Crystal, Space group, Case, Functional, Result
intermetallic TiNbPdZn(110) surface, No. 99, 5.9 Å slab, r2SCAN+D3(BJ), calculated E_g 0.0 eV
Y3AuAl3Si2, P-62m, "(10-10) surface, 12.0 Å film", DFT (LDA), electronic DOS in a window of about ±0.2 eV centered on the Fermi energy 0.449 states/eV per atom
intermetallic Fe2PtAl3, No. 123, -, DFT (PBEsol), min. optical phonon freq. at Γ (imag. as negative) 109.8 1/cm
yttrium platinum silicide Y2PtSi, No. 11, "(001) surface, 7.3 Å slab", HSEsol+SOC, calculated E_g 0.0 eV